| crystal | system | functional | remark | log10 of the net rate per site in s⁻¹ at 150 °C, ignoring competing reactions | log10 of the net rate per site in s⁻¹ at 250 °C, ignoring competing reactions | log10 of the net rate per site in s⁻¹ at 350 °C, ignoring competing reactions |
|---|---|---|---|---|---|---|
| OH-terminated amorphous HfO2 (6.7 OH nm⁻²) | reaction O-[C3H9Si]* + InCp → O-In* + [C3H9Si]C5H5 (InCp = (cyclopentadienyl)indium) at a full inhibitor layer of (dimethylamino)trimethylsilane (bound by SiMe3(NMe2) + H* → SiC3H9* + C2H7N; 2.5 per nm²), 1.19 nm² supercell, gas pressure 10 Pa | transition-state theory on ωB97M-V//r2SCAN+rVV10 | not checked against measurements; a higher saddle may lie on the way; from a constrained structure, not a true saddle; one patch of a glass that a learned potential made; with estimated vibrations | -22.6 | -18.3 | -15.2 |
| OH-terminated amorphous SiO2 (4.1 OH nm⁻²) | reaction O-H* + Ru(EtCp)2 → O-Ru(EtCp)* + EtCpH (Ru(EtCp)2 = bis(ethylcyclopentadienyl)ruthenium) at a full inhibitor layer of (dimethylamino)dimethyl(octyl)silane (bound by SiMe2(nOct)(NMe2) + H* → SiC10H23* + C2H7N; 2.8 per nm²), 1.45 nm² supercell, gas pressure 10 Pa | transition-state theory on HSE06-D3(BJ)//r2SCAN+rVV10 | not checked against measurements; from a constrained structure, not a true saddle; one patch of a glass that a learned potential made; the final products' energy is unknown; the slab has a lower form; with estimated vibrations | -87.4 | -71.4 | -60.4 |
| clean (100) surface of TiN | reaction Ru(EtCp)2 → C14H17Ru* + H* (by C-H scission, on the surface's metal atoms; Ru(EtCp)2 = bis(ethylcyclopentadienyl)ruthenium) at a full inhibitor layer of octylphosphonic acid (bound by OctPO3H2 → PC8H18O3* + ½ H2; 5.0 per nm²), less one molecule per cell,, 1.78 nm² supercell, gas pressure 10 Pa | transition-state theory on optB88-vdW//r2SCAN+rVV10 | not checked against measurements; a lower path may exist; from a constrained structure, not a true saddle; its electronic state is in doubt; the final products' energy is unknown; with estimated vibrations | -32.9 | -26.8 | -22.6 |